First-principles data

Within r²SCAN, La2Pd3ZnAs4 (P-4m2) is found to have a formation energy of -0.9 eV/atom. Within r²SCAN, Nb$_6$PdAu (Pm$\bar{3}$) is found to have a formation energy of -0.1 eV/atom. Within r²SCAN, TiW3Fe8 (P3m1) is found to have a formation energy of 0.1 eV/atom. Within r²SCAN, Ta4NbMn (P4/mmm) is found to have a formation energy of 0.0 eV/atom. TlTcCl4 (P-1) was studied in r2SCAN+rVV10, where its formation energy equals -1.1 eV/atom. Within r2SCAN+rVV10, C$_8$H$_{12}$F$_6$N$_4$O$_6$S$_2$Zn (P$\bar{1}$) is found to have a formation energy of -0.7 eV/atom. Within r²SCAN, LaMg2P2 (P-3m1) is found to have a formation energy of -1.2 eV/atom. Within r²SCAN, Li$_6$Ir$_2$O$_7$ (P$\bar{1}$) is found to have a formation energy of -1.6 eV/atom. Within r2SCAN+U+rVV10, NaLiCo$_2$Cl$_6$ (C2/c) is found to have a formation energy of -1.4 eV/atom. ZrTi$_2$As (Cmcm) was studied in r²SCAN, where its formation energy equals -0.8 eV/atom. U$_3$O$_7$S (Pm) was studied in r2SCAN+U, where its formation energy equals -3.1 eV/atom. AcAsO$_3$ (P2$_1$/m) was studied in r²SCAN, where its formation energy equals -2.7 eV/atom.